Relaxed structures from a DFT study of perovskite CaTiO3 with 1 Mg for Ti and 1 W for Ti in 8 formula units; lowest arrangement found, stress-free

They can include metastable forms, forms that only their symmetry keeps from distorting, and reference structures, such as a clean host or a free molecule. Many lattices were held, and may come from another functional. Learned potentials proposed many of the starting structures, and made any amorphous part.

A crystal, started in the perovskite structure (8 Ca, 1 Mg, 24 O, 6 Ti and 1 W atoms), relaxed in PBEsol with the lattice free:
40
Lattice="7.6596 0.0887 0.0039 0.0886 7.6483 -0.0063 0.0039 -0.0063 7.6204" pbc="T T T"
O 6.215 1.763 0.009
O 5.606 6.144 0.023
Ca 3.704 7.441 0.005
Ca 7.614 7.438 0.003
Ca 3.76 3.765 0.055
O 2.36 5.531 0.072
O 1.625 0.066 1.575
O 3.884 1.64 1.554
O 5.512 3.875 1.612
O 0.07 5.424 1.602
Ti 5.717 1.938 1.837
Ti 1.878 1.94 1.901
Ti 1.999 5.74 1.909
Ti 5.826 5.787 1.903
O 6.075 0.072 2.218
O 2.318 3.807 2.248
O 3.937 6.084 2.209
O 0.078 2.226 2.271
O 1.633 5.993 3.742
Ca 0.126 0.101 3.765
Ca 4.089 0.088 3.809
O 5.379 2.178 3.843
Ca 0.279 4.075 3.811
Ca 4.05 4.155 3.819
O 6.05 5.454 3.799
O 2.194 1.487 3.856
O 6.107 0.096 5.429
O 0.083 2.26 5.379
O 2.338 3.735 5.358
O 3.989 6.114 5.417
W 1.956 1.927 5.709
Ti 5.768 1.993 5.675
Mg 1.999 5.753 5.717
Ti 5.833 5.819 5.714
O 5.466 3.837 6.036
O 7.669 5.467 6.015
O 1.579 0.125 6.099
O 3.833 1.595 6.068
O 1.724 2.375 7.594
Ca 7.459 3.845 7.62

A crystal, started in the perovskite structure (8 Ca, 1 Mg, 24 O, 6 Ti and 1 W atoms), relaxed in r2SCAN+rVV10 with the lattice free:
40
Lattice="7.6614 0.0776 0.0019 0.0775 7.6525 -0.0068 0.0019 -0.0068 7.6289" pbc="T T T"
O 6.207 1.76 0.006
Ca 3.76 3.777 0.048
Ca 7.469 3.852 -0.002
O 5.603 6.127 0.02
Ca 3.702 7.443 -0.001
Ca 7.612 7.44 -0.004
O 2.328 5.531 0.067
O 1.624 0.062 1.582
O 3.881 1.633 1.56
O 5.508 3.869 1.62
O 0.061 5.429 1.618
Ti 5.72 1.936 1.846
Ti 1.882 1.941 1.907
Ti 1.99 5.747 1.908
Ti 5.819 5.785 1.905
O 6.074 0.062 2.211
O 2.309 3.803 2.241
O 3.928 6.078 2.195
O 0.074 2.225 2.267
O 1.65 5.989 3.748
Ca 0.124 0.084 3.777
Ca 4.073 0.074 3.812
O 5.38 2.169 3.845
Ca 0.263 4.073 3.816
Ca 4.034 4.142 3.822
O 6.037 5.462 3.801
O 2.192 1.497 3.862
O 6.103 0.089 5.442
O 0.081 2.258 5.387
O 2.327 3.733 5.376
O 3.976 6.106 5.438
W 1.952 1.926 5.717
Ti 5.768 1.979 5.685
Mg 1.99 5.752 5.722
Ti 5.823 5.805 5.721
O 5.465 3.833 6.031
O 7.666 5.469 6.005
O 1.582 0.121 6.086
O 3.827 1.595 6.07
O 1.719 2.36 7.598

A crystal, started in the perovskite structure (8 Ca, 1 Mg, 24 O, 6 Ti and 1 W atoms), relaxed in LDA with the lattice free:
40
Lattice="7.5797 0.0957 0.0025 0.0955 7.5734 -0.0069 0.0025 -0.0069 7.5388" pbc="T T T"
Ca 7.375 3.815 0.005
O 5.551 6.102 0.018
Ca 3.665 7.365 0.002
Ca 7.536 7.364 -0.002
Ca 3.721 3.716 0.054
O 2.348 5.467 0.064
O 1.592 0.061 1.546
O 3.834 1.621 1.523
O 5.447 3.844 1.581
O 0.073 5.36 1.58
Ti 1.886 1.924 1.887
Ti 5.677 1.942 1.852
Ti 1.984 5.698 1.886
Ti 5.773 5.744 1.885
O 6.016 0.076 2.199
O 0.067 2.209 2.25
O 2.299 3.77 2.232
O 3.898 6.039 2.189
Ca 0.136 0.116 3.725
O 1.614 5.939 3.706
Ca 4.063 0.101 3.771
O 2.177 1.46 3.804
O 5.307 2.168 3.788
Ca 0.292 4.04 3.769
Ca 4.013 4.128 3.778
O 5.992 5.395 3.756
O 0.076 2.243 5.304
O 2.322 3.706 5.286
O 6.049 0.101 5.354
O 3.946 6.072 5.354
Ti 5.721 1.965 5.638
W 1.938 1.91 5.652
Mg 1.982 5.697 5.654
Ti 5.774 5.751 5.656
O 1.552 0.117 6.036
O 3.799 1.577 6.011
O 5.402 3.812 5.973
O 7.599 5.412 5.956
O 6.162 1.743 7.536
O 1.7 2.363 7.513
